Simulation summary

[HSE06 (partly with r²SCAN force constants) + T-matrix and Boltzmann transport] α-gallium nitride, Ga-site Li, charge -2, no free-carrier scattering, averaged over directions (remark: the same calculation in r2SCAN missed its lab check on dopants that give free carriers; the defect's scattering is probably a little low): defect density required to reduce the lattice thermal conductivity by 10% at 300 K = 9.8e+18 per cm³, defect density required to reduce the lattice thermal conductivity by 50% at 300 K = 1.4e+20 per cm³
[PBEsol] zinc-doped Hf0.5Zr0.5O2 in the polar Pca2_1 phase, Zn on 3.12% of cation sites with compensating V_O on 1.56% of O sites, (001) film at -2% biaxial strain, one quasi-random Zr16Hf15ZnO63 cell, single domain, axis 1 the long one and 3 along the polarization as counted from fluorite (remark: not checked against measurements): d33,eff of a clamped film along the film normal = -1.85 pm/V
[RPBE ΔSCF on r²SCAN+rVV10 geometries] gaseous isopropoxodimethylaluminium (AlMe2(OiPr)), O atom (bonded to C and Al), isolated molecule (remark: its lab check passed, but lacked some of these elements): EB(O 1s) (E_vac = 0, calibrated to one experimental line) = 536.70 eV, ΔEB(O 1s) relative to O bound to 2 H in H2O(g) = -3.20 eV
[transition-state theory on rev-vdW-DF2//r²SCAN+rVV10] α-cristobalite SiO2(101) with 4.9 single silanols per nm², etch step (*CH2)(*O)2SiF + HF(g) → (*O)2SiF2 + *CH3 (HF breaking the Si-C back bond; CH2 in place of one of the site's O neighbours), 1.63 nm² cell (remark: r2SCAN+rVV10 missed its lab check on barriers): common logarithm of the reaction frequency per free site in s⁻¹ at 250 °C, gas supplied at 1 Torr = -13.2, common logarithm of the reaction frequency per free site in s⁻¹ at 600 °C, gas supplied at 1 Torr = -6.8, log10 of the unimolecular rate constant in s⁻¹ at 25 °C, adsorbed state to transition state = -25.0, log10 of the unimolecular rate constant in s⁻¹ at 250 °C, adsorbed state to transition state = -8.8, log10 of the unimolecular rate constant in s⁻¹ at 600 °C, adsorbed state to transition state = -0.2
[HSE06] diamond cubic silicon in Fd-3m, In at a substitutional site, net spin 1 μB at charge 0 and 0 μB at charge -1 (remark: the carrier changes its orbital on the way; depends on the cell's size; from an extrapolated curve; such barriers missed their lab check, and real ones can be far lower): classical h⁺ capture barrier (CCD curve crossing, q_initial = -1) = 0.08 eV
[r²SCAN+rVV10] fluorinated wurtzite ZnO(10-10), with 11.9 F per nm², ligand transfer F* + Al(C2H5)3 → C2H5* + AlF(C2H5)2, which hands C2H5 to a top Zn atom (originally bonded to 4 F and 1 O), 1.34 nm² cell (remark: a structure isn't fully relaxed; its electronic state is in doubt; the surface is metastable, as it has a lower form): zero-point energy correction to the activation barrier, relative to the adsorbed state = 0.03 eV, ZPE correction to the adsorption energy before reaction = -0.02 eV
[ωB97M-V//ωB97X-D3(BJ)] polar dissociation of an isolated MoF4(NH2) molecule to MoF3(NH2)⁺ and F⁻ by electron impact (remark: not checked against measurements): minimum energy thermochemically required for the reaction at 0 K = 9.44 eV
[r²SCAN] O at the (10-11)[1-210] symmetric tilt grain boundary in hcp Ru, one solute atom per 0.66 nm² (remark: only its sign was checked against measurements): Rice-Wang embrittlement energy per solute atom, signed negative for embrittlers and positive for cohesion enhancers, solute not redistributed after cleavage = -3.15 eV, change in the Griffith work of interfacial separation due to the solute (solute left at the site where cleavage finds it) = -0.77 J m⁻²
[r²SCAN ΔSCF on r²SCAN+rVV10 geometries] am-InGaZnO4 with a surface OH concentration of 6.9 per nm², C atom (in a molecule with no bond to the surface; bonded to 3 H and N; one of 2 alike) of intact adsorbed SiMe3(NMe2), coverage 0.86 per nm² (remark: not checked against measurements; one small patch, and a learned potential made the glass; the surface is metastable, as it has a lower form): C 1s binding energy shift vs. C bound to 3 H and N in gas-phase DMATMS = -0.62 eV, C 1s core-level shift in the initial-state approximation, referenced to C bonded to 3 H and N in gaseous Me3SiNMe2 = 0.36 eV, screening part of the carbon 1s core-level shift measured from C with 3 H and one N as bonded neighbours in SiMe3(NMe2) vapour = -0.98 eV
[a collision-limit estimate on PBE0-D3(BJ)] gas-phase reaction MnCp(CO)2(NH3) → MnCp(CO)(NH3) + CO (remark: not checked against measurements; a ground state's spin is unsure): upper bound on log10(k∞/s⁻¹) at 200 °C = 2.3, upper bound on log10(k∞/s⁻¹) at 300 °C = 5.2, upper bound on log10(k∞/s⁻¹) at 400 °C = 7.3
[HISS + one-dimensional multiphonon theory with HSE06 coupling] monoclinic hafnium oxide, defect pair of Hf-site Sr and the H interstitial, net spin 1 μB at charge 0 and 0 μB at charge -1 (remark: one charge is never the lowest (negative U); the host also self-traps holes; near or past the s-wave limit, so it only shows fast capture; such values missed their lab check badly, and real capture can be far faster): hole capture cross-section σp at 300 K via direct multiphonon emission, defect charge q = -1 before capture = 5.5e-14 cm²
[HSE06] pararammelsbergite (nickel diarsenide), r2SCAN structure, axes a < b < c: product of bulk resistivity and electron mean free path for current along a, with constant mean free path = 80.3 ×10⁻¹⁶ Ω m², resistivity–mean free path product for transport along b, constant-λ approximation = 70.8 ×10⁻¹⁶ Ω m², ρλ along the c axis at constant λ = 57.9 ×10⁻¹⁶ Ω m², ρλ product (constant mean free path, from the direction-averaged conductivity) = 68.4 ×10⁻¹⁶ Ω m²